Calculated properties

Crystal  Space group  Case  Theory  Remark  Result
TiSi2  Fddd  C54 crystal, b axis shortest and c longest, [110](001) shear loading, all stresses but the applied shear relaxed  DFT-r2SCAN  -  shear stress based on instantaneous area at a shear strain γ of 21% 16.1 GPa; shear stress based on instantaneous area at a shear strain γ of 23.6% 16.7 GPa; shear stress based on instantaneous area at a shear strain γ of 24.5% 16.6 GPa; shear stress based on instantaneous area at a shear strain γ of 25.4% 16.4 GPa; shear stress based on instantaneous area at a shear strain γ of 26.2% 15.9 GPa; shear stress based on instantaneous area at a shear strain γ of 28% 14.0 GPa
TaN  P-6m2  WC-type phase, under pure shear stress on (10-10) along [-12-10]  DFT-PBEsol  -  shear stress based on instantaneous area at a shear strain γ of 1.4% 3.14 GPa; shear stress based on instantaneous area at a shear strain γ of 3.5% 8.10 GPa; shear stress based on instantaneous area at a shear strain γ of 7% 16.3 GPa; shear stress based on instantaneous area at a shear strain γ of 10.5% 23.9 GPa; shear stress based on instantaneous area at a shear strain γ of 14% 30.5 GPa; shear stress based on instantaneous area at a shear strain γ of 17.5% 35.9 GPa
GaAs  F-43m  under a constant hydrostatic pressure of 4 GPa, in shear on (111) along [11-2], other stresses relaxed, stress and strain counted from the hydrostatic state  DFT-PBEsol  -  shear stress based on instantaneous area at a shear strain γ of 1.4% 0.50 GPa; shear stress based on instantaneous area at a shear strain γ of 3.5% 1.19 GPa; shear stress based on instantaneous area at a shear strain γ of 7% 2.20 GPa; shear stress based on instantaneous area at a shear strain γ of 10.5% 3.06 GPa; shear stress based on instantaneous area at a shear strain γ of 14% 3.75 GPa; shear stress based on instantaneous area at a shear strain γ of 17.5% 4.24 GPa
Ir  Fm-3m  (110)[001] shear loading, all other σij = 0  DFT-r2SCAN  -  shear stress based on instantaneous area at a shear strain γ of 1.4% 3.88 GPa; shear stress based on instantaneous area at a shear strain γ of 3.5% 9.63 GPa; shear stress based on instantaneous area at a shear strain γ of 7% 18.8 GPa; shear stress based on instantaneous area at a shear strain γ of 10.5% 27.1 GPa
Rh  Fm-3m  (111)[11-2] shear loading, all other σij = 0  RPBE  -  shear stress based on instantaneous area at a shear strain γ of 1.4% 1.75 GPa; shear stress based on instantaneous area at a shear strain γ of 3.5% 4.21 GPa; shear stress based on instantaneous area at a shear strain γ of 7% 7.69 GPa; shear stress based on instantaneous area at a shear strain γ of 10.5% 10.1 GPa; shear stress based on instantaneous area at a shear strain γ of 12.2% 10.8 GPa; shear stress based on instantaneous area at a shear strain γ of 14% 11.1 GPa
GaN  P63mc  ordered alloy with indium at a site fraction x = 1/2 on the gallium sublattice, wurtzite, charge-neutral GaInN2 cell, space group P3m1, In occupying entire (0001) planes, (10-10)[-12-10] shear with all other stress components relaxed  DFT-PBEsol  -  shear stress based on instantaneous area at a shear strain γ of 1.4% 1.00 GPa; shear stress based on instantaneous area at a shear strain γ of 3.5% 2.48 GPa; shear stress based on instantaneous area at a shear strain γ of 7% 4.83 GPa; shear stress based on instantaneous area at a shear strain γ of 10.5% 6.97 GPa; shear stress based on instantaneous area at a shear strain γ of 14% 8.81 GPa; shear stress based on instantaneous area at a shear strain γ of 17.5% 10.3 GPa
Al2O3  R-3c  corundum structure, (01-12)[01-1-1] shear, all other stress components relaxed  RPBE  -  shear stress based on instantaneous area at a shear strain γ of 1.4% 2.30 GPa; shear stress based on instantaneous area at a shear strain γ of 3.5% 5.75 GPa; shear stress based on instantaneous area at a shear strain γ of 7% 11.3 GPa; shear stress based on instantaneous area at a shear strain γ of 10.5% 16.6 GPa; shear stress based on instantaneous area at a shear strain γ of 14% 21.5 GPa; shear stress based on instantaneous area at a shear strain γ of 17.5% 26.1 GPa
AlN  P63mc  wurtzite phase, under pure shear stress on the (10-10) plane in the [0001] direction  DFT-r2SCAN  past the first instability in r2SCAN  shear stress based on instantaneous area at a shear strain γ of 28% 29.9 GPa; shear stress based on instantaneous area at a shear strain γ of 31.5% 30.5 GPa; shear stress based on instantaneous area at a shear strain γ of 32.4% 30.4 GPa; shear stress based on instantaneous area at a shear strain γ of 33.2% 28.3 GPa
C  P63/mmc  graphitic lattice, [1-100] shear loading on (0001), otherwise stress-free  optB88-vdW  so low a stress is rough, and there may be a later peak  shear stress based on instantaneous area at a shear strain γ of 1.4% 0.05 GPa; shear stress based on instantaneous area at a shear strain γ of 3.5% 0.12 GPa; shear stress based on instantaneous area at a shear strain γ of 5.2% 0.17 GPa; shear stress based on instantaneous area at a shear strain γ of 6.1% 0.18 GPa; shear stress based on instantaneous area at a shear strain γ of 6.6% 0.18 GPa; shear stress based on instantaneous area at a shear strain γ of 7% 0.18 GPa
Si3N4  P63/m  β-Si3N4-type structure, in shear on (0001) along [-12-10], other stresses relaxed  DFT-PBEsol  -  shear stress based on instantaneous area at a shear strain γ of 1.4% 1.35 GPa; shear stress based on instantaneous area at a shear strain γ of 3.5% 3.37 GPa; shear stress based on instantaneous area at a shear strain γ of 7% 6.67 GPa; shear stress based on instantaneous area at a shear strain γ of 10.5% 9.88 GPa; shear stress based on instantaneous area at a shear strain γ of 14% 13.0 GPa; shear stress based on instantaneous area at a shear strain γ of 17.5% 16.0 GPa
Ge  Fd-3m  under a constant hydrostatic pressure of 4 GPa, in shear on (111) along [11-2], other stresses relaxed, stress and strain counted from the hydrostatic state  DFT-PBEsol  -  shear stress based on instantaneous area at a shear strain γ of 1.4% 0.60 GPa; shear stress based on instantaneous area at a shear strain γ of 3.5% 1.43 GPa; shear stress based on instantaneous area at a shear strain γ of 7% 2.61 GPa; shear stress based on instantaneous area at a shear strain γ of 10.5% 3.47 GPa; shear stress based on instantaneous area at a shear strain γ of 14% 3.98 GPa; shear stress based on instantaneous area at a shear strain γ of 17.5% 4.35 GPa
TiN  Fm-3m  in shear on (110) along [1-10], other stresses relaxed  DFT-r2SCAN  past the first instability in r2SCAN  shear stress based on instantaneous area at a shear strain γ of 14% 27.8 GPa; shear stress based on instantaneous area at a shear strain γ of 17.5% 30.2 GPa; shear stress based on instantaneous area at a shear strain γ of 21% 30.6 GPa; shear stress based on instantaneous area at a shear strain γ of 24.5% 29.9 GPa
Si  Fd-3m  (110)[1-10] shear loading, all other σij = 0  RPBE  -  shear stress based on instantaneous area at a shear strain γ of 1.4% 0.68 GPa; shear stress based on instantaneous area at a shear strain γ of 3.5% 1.69 GPa; shear stress based on instantaneous area at a shear strain γ of 7% 3.34 GPa; shear stress based on instantaneous area at a shear strain γ of 10.5% 4.87 GPa; shear stress based on instantaneous area at a shear strain γ of 14% 6.18 GPa; shear stress based on instantaneous area at a shear strain γ of 17.5% 7.20 GPa
InP  F-43m  ordered alloy with gallium at a site fraction x = 1/4 on the indium sublattice, P-43m In3GaP4 cell, zero net charge, (111)[11-2] shear deformation with all other strains free to relax  RPBE  -  shear stress based on instantaneous area at a shear strain γ of 42% 4.71 GPa; shear stress based on instantaneous area at a shear strain γ of 45.5% 4.51 GPa
LiNbO3  R3c  LiNbO3-type structure, in shear on (01-12) along [0-111], other stresses relaxed  DFT-PBEsol  -  shear stress based on instantaneous area at a shear strain γ of 17.5% 10.0 GPa; shear stress based on instantaneous area at a shear strain γ of 21% 5.58 GPa
ZrB2  P6/mmm  AlB2-type structure, in shear on (11-22) along [-1-123], other stresses relaxed  DFT-r2SCAN  -  shear stress based on instantaneous area at a shear strain γ of 42% 39.2 GPa